We ran HSE06 on W on Hf's site next to a vacancy of Hf in monoclinic HfO2 (space group P21/c) (remark: W_Hf–v_Hf(-4) may not be converged; W_Hf–v_Hf can rearrange into a lower defect; some electrons of W_Hf(-3) may be the host's own; v_Hf(-4) may not be converged) and found that its binding energy Eb (positive if bound) for Fermi energy at the conduction band edge is -0.89 eV.